| Formula | Symmetry | Case | Method | Remark | Result |
|---|---|---|---|---|---|
| CoSi₂ | Fm3̄m, cubic | Ga-for-Co substitution | DFT-r2SCAN | not checked against measurements | formation energy above that of the most favorable Ga site, at the Co-rich extreme where the formation energy of a native defect falls to zero 1.03 eV; formation energy above that of the most favorable Ga site, at the Si-rich extreme where the formation energy of a native defect falls to zero 0.00 eV; relative formation energy of Ga (most stable site = 0) at chemical potentials midway between the two limits 0.33 eV |
| Al₃Sc | Pm3̄m, cubic | Ga-for-Sc substitution | RPBE | not checked against measurements | formation energy above that of the most favorable Ga site, at the Al-rich extreme where the formation energy of a native defect falls to zero 0.20 eV; formation energy above that of the most favorable Ga site, at the Sc-rich extreme where the formation energy of a native defect falls to zero 3.17 eV; relative formation energy of Ga (most stable site = 0) at chemical potentials midway between the two limits 1.69 eV |
| CuAl₂ | I4/mcm, tetragonal | Ga-for-Cu substitution | DFT-PBEsol | not checked against measurements | formation energy above that of the most favorable Ga site, at the Cu-rich extreme where the formation energy of a native defect falls to zero 1.09 eV; formation energy above that of the most favorable Ga site, at the Al-rich extreme where the formation energy of a native defect falls to zero 0.00 eV; relative formation energy of Ga (most stable site = 0) at chemical potentials midway between the two limits 0.42 eV |
| NiSi | Pnma, orthorhombic | Ga-for-Ni substitution | DFT-r2SCAN | not checked against measurements | formation energy above that of the most favorable Ga site, at the Ni-rich extreme where the formation energy of a native defect falls to zero 3.89 eV; formation energy above that of the most favorable Ga site, at the Si-rich extreme where the formation energy of a native defect falls to zero 0.00 eV; relative formation energy of Ga (most stable site = 0) at chemical potentials midway between the two limits 1.78 eV |